Computed values

amorphous Al2O3 with 7.2 OH per nm², reaction O-H* + Ru(EtCp)(NC4H4) → O-Ru(EtCp)* + pyrrole (Ru(EtCp)(NC4H4) = (ethylcyclopentadienyl)(pyrrolyl)ruthenium), 1.11 nm² cell, gas at 10 Pa
functional: transition-state theory on ωB97M-V//r²SCAN+rVV10
remark: r2SCAN+rVV10 missed its lab check on sticking probabilities; a lower path may exist; one patch of a glass that a learned potential made; the slab has a lower form
Arrhenius activation energy of the reaction from the adsorbed state at 250 °C: 2.06 eV
log k (base 10, k in s⁻¹) for the surface reaction from the adsorbed state at 250 °C: -6.0
log k_b (base 10, backward reaction, s⁻¹) at 250 °C: 8.1
log10 of the reactive uptake coefficient at 250 °C: -6.1

a-Ta2O5 (4.7 OH/nm²), reaction C2H3O2* + H2 → AcOH + H* at a full inhibitor layer of acetic acid (bound by AcOH + OH* → C2H3O2* + H2O; 3.9 per nm²), in-plane cell area 1.27 nm², pressure of the gas 10 Pa
functional: transition-state theory on rev-vdW-DF2//r²SCAN+rVV10
remark: r2SCAN+rVV10 missed its lab check on layers' densities and losses; one patch of a glass that a learned potential made; the reference surface relaxed to a lower form; the slab has a lower form
Arrhenius activation energy of the reaction from the adsorbed state at 250 °C: 0.86 eV
log k (base 10, k in s⁻¹) for the surface reaction from the adsorbed state at 250 °C: 1.5
E_a for desorption of the gaseous product (Arrhenius, 250 °C): 1.01 eV
common logarithm of k_des in s⁻¹ for the volatile product at 250 °C: 8.1
log10 of the reactive uptake coefficient at 250 °C: -16.6

SiOCH, modeled as methylated amorphous SiO2 with 2.8 Si-CH3 and 1.4 OH per nm², reaction [C4H9O3P]H* + Ru(EtCp)(dmpd) → [C4H9O3P]Ru(EtCp)* + Hdmpd (Ru(EtCp)(dmpd) = (2,4-dimethylpentadienyl)(ethylcyclopentadienyl)ruthenium) at a full inhibitor layer of butylphosphonic acid (bound by BuPO3H2 + OH* → PC4H10O3* + H2O; 0.7 per nm²), in-plane cell area 1.45 nm², pressure of the gas 10 Pa
functional: transition-state theory on r²SCAN+rVV10
remark: not checked against measurements; from a constrained structure, not a true saddle; one patch of a glass that a learned potential made; the slab may have a lower form; the top may be a constrained point on the way into the layer; with estimated vibrations
Arrhenius activation energy of the reaction from the adsorbed state at 250 °C: 1.65 eV
log10 of the prefactor of the reaction from the adsorbed state in s⁻¹ at 250 °C: 13.7
log k (base 10, k in s⁻¹) for the surface reaction from the adsorbed state at 250 °C: -2.1
log k_b (base 10, backward reaction, s⁻¹) at 250 °C: 3.6
log10 of the reactive uptake coefficient at 250 °C: -13.9

clean (0001) surface of ruthenium, reaction Ru(PhEt)(Et-chd) → Ru(PhEt)* + Et-chd* (Ru(PhEt)(Et-chd) = (1-ethyl-1,4-cyclohexadiene)(ethylbenzene)ruthenium) at a full inhibitor layer of pyridine (bound by pyridine → pyridine*; 2.5 per nm²), less one molecule per cell,, in-plane cell area 1.57 nm², pressure of the gas 10 Pa
functional: transition-state theory on r²SCAN+rVV10
remark: not checked against measurements; from a constrained structure, not a true saddle; the top may be a constrained point on the way into the layer; with estimated vibrations
Arrhenius activation energy of the reaction from the adsorbed state at 250 °C: 0.65 eV
log10 of the prefactor of the reaction from the adsorbed state in s⁻¹ at 250 °C: 13.1
log k (base 10, k in s⁻¹) for the surface reaction from the adsorbed state at 250 °C: 6.8
log k_b (base 10, backward reaction, s⁻¹) at 250 °C: -1.5
log10 of the reactive uptake coefficient at 250 °C: 0.0

amorphous HfO2 with 6.7 OH per nm², reaction [C4H9S]* + MoO2Cl2 → Cl* + [C4H9S]MoO2Cl at a full inhibitor layer of butanethiol (bound by BuSH + OH* → C4H9S* + H2O; 3.3 per nm²), 1.19 nm² cell, gas at 10 Pa
functional: transition-state theory on rev-vdW-DF2//r²SCAN+rVV10
remark: not checked against measurements; from a constrained structure, not a true saddle; one patch of a glass that a learned potential made; the constraint may raise the top; the products lie above the transition state; with estimated vibrations
Arrhenius activation energy of the reaction from the adsorbed state at 400 °C: 0.61 eV
log k (base 10, k in s⁻¹) for the surface reaction from the adsorbed state at 400 °C: 8.6
log10 of the reactive uptake coefficient at 400 °C: -1.9

clean p(2×2)-reconstructed Ge(100) surface with asymmetric dimers, reaction SiHCl3 → SiHCl2* + Cl*, in-plane cell area 1.28 nm², pressure of the gas 10 Pa
functional: transition-state theory on optB88-vdW//r²SCAN+rVV10
remark: r2SCAN+rVV10 missed its lab check on sticking probabilities; a lower path may exist
Arrhenius activation energy of the reaction from the adsorbed state at 250 °C: 0.46 eV
log k (base 10, k in s⁻¹) for the surface reaction from the adsorbed state at 250 °C: 7.7
log k_b (base 10, backward reaction, s⁻¹) at 250 °C: -1.6
lg(r_f / s⁻¹) per site, reverse reaction excluded, T = 250 °C: 0.0

clean (110) surface of molybdenum, reaction SiPh(OMe)3 → C9H13O3Si* + H* (by C-H scission; SiPh(OMe)3 = trimethoxy(phenyl)silane), in-plane cell area 1.12 nm², pressure of the gas 10 Pa
functional: transition-state theory on optB88-vdW//r²SCAN+rVV10
remark: r2SCAN+rVV10 missed its lab check on sticking probabilities; crowded by its periodic images; with estimated vibrations
Arrhenius activation energy of the reaction from the adsorbed state at 250 °C: 0.80 eV
log k (base 10, k in s⁻¹) for the surface reaction from the adsorbed state at 250 °C: 4.5
log k_b (base 10, backward reaction, s⁻¹) at 250 °C: 0.4
log10 of the reactive uptake coefficient at 250 °C: 0.0

clean (110) surface of tungsten, reaction Mo(MeCp)(CO)2(NO) → O* + C8H7MoNO2* (Mo(MeCp)(CO)2(NO) = dicarbonyl(methylcyclopentadienyl)(nitrosyl)molybdenum) at a full inhibitor layer of acetylacetone (enol) (bound by Hacac → C5H7O2* + ½ H2; 2.7 per nm²), in-plane cell area 1.48 nm², pressure of the gas 10 Pa
functional: transition-state theory on optB88-vdW//r²SCAN+rVV10
remark: not checked against measurements; from a constrained structure, not a true saddle; the top may be a constrained point on the way into the layer; with estimated vibrations
Arrhenius activation energy of the reaction from the adsorbed state at 250 °C: 0.92 eV
log k (base 10, k in s⁻¹) for the surface reaction from the adsorbed state at 250 °C: 0.4
log10 of the reactive uptake coefficient at 250 °C: -11.8